compound, system, functional, remark, Arrhenius activation energy of molecular desorption (250 °C) [eV], log10 of the prefactor of molecular desorption in s⁻¹ (250 °C), log10 of the rate constant of molecular desorption in s⁻¹ (150 °C), log10 of the rate constant of molecular desorption in s⁻¹ (250 °C), log10 of the rate constant of molecular desorption in s⁻¹ (350 °C)
a-SiO2 (4.1 OH/nm²), "tetrakis(dimethylamido)hafnium adsorbed on a full inhibitor layer of butylphosphonic acid (bound by BuPO3H2 + OH* → PC4H10O3* + H2O; 3.4 per nm²), less one molecule per cell,, supercell area of 1.45 nm²", transition-state theory on r2SCAN+rVV10, not checked against measurements; one patch of a glass that a learned potential made; the slab has a lower form; with estimated vibrations, 1.27, 22.3, 7.1, 10.0, 12.0